Simulation summary

Within GFN1-xTB (tight binding), SnSi7 [Cm, #8] (+1.5% uniaxial strain parallel to [100]) is found to have an energy difference ΔE with respect to the unstrained lattice of 1.648 meV per atom and a tension-positive uniaxial stress of 1.535 GPa.
Within RPBE, Ba3ZrTi2O9 [Pmm2] (at 8 GPa) (remark: doubtful) is found to have a directional harmonic mean hole mass ⟨1/mh*⟩⁻¹ of 1.296 m0.
InS [R3m, #160] was studied in LDA, where its ΔEf equals -0.60 eV atom⁻¹. When InS (Pnnm) is measured, the formation enthalpy is -138.1 kJ/mol (298.15 K).
Nb2MoN3 [P-3m1, #164] was studied in r2SCAN, where its calculated electronic band gap equals 0.00 eV.
HfPd2 [I4/mmm] was studied in WC, where its mean density of states in a window of roughly ±0.2 eV centred on EF equals 0.611 states/eV per atom and its average vF equals 4.136 10⁵ m/s.
TaWMo2 [P2/m, #10] ((001) plane strained biaxially by +1%) was studied in revPBE, where its atomic volume equals 16.8 Å3/atom.
ZrV2N3 [Immm, #71] was studied in MACE-MPA-0 (machine-learned potential), where its ΔEf equals -1.19 eV atom⁻¹.
Within PBE+U, Li3Mn3SbO8 [C2/m, #12] ((001) plane strained biaxially by +1.2%) is found to have a net magnetic moment μ of 0.20 μB/atom.
NbSnS2Se2 [P-6m2, #187] (at a pressure of 6 GPa) was studied in PBE (remark: doubtful), where its total DOS at the Fermi energy equals 0.440 states/eV per atom.
zeta′-Au5Sn ((0001) plane strained biaxially by -2.25%) was studied in PET-OMAD-S (machine-learned potential), where its energy difference ΔE with respect to the unstrained lattice equals 6.253 meV per atom and its mean in-plane stress σ∥ (positive = tensile) equals -3.192 GPa.
rhombohedral BaTiO3 [R3m, #160] (at a pressure of 10 GPa) was studied in PBE, where its lowest zone-center optical phonon frequency (negative if imaginary) equals 148.8 cm⁻¹, its mean clamped-ion dielectric constant equals 6.274, its polarization-averaged long-wavelength refractive index equals 2.505 and its birefringence n∥ − n⊥ relative to the optic axis equals -0.052. Experimentally, BaTiO3 (P4mm) at ambient pressure has an electronic permittivity of 5.4. Experimentally, BaTiO3 (perovskite, P4mm) at ambient pressure has a refractive index of 2.4. Experimentally, BaTiO3 (tetragonal, P4mm) at ambient pressure has a size of the birefringence of 0.055 (single crystal, 298 K, negative, n_c - n_a = -0.055).
Within PET-MAD-S 1.6 (machine-learned potential), WAl [R-3m, #166] is found to have an atomic volume of 15.2 Å3/atom.